Calculated properties

* Ga₅In₂PSb₆ (space group R3m), uniaxially strained by +2.4% along [0001]: DFT-PBEsol energy relative to the unstrained structure 4.427 meV atom⁻¹, axial stress under uniaxial loading (tensile positive) 2.055 GPa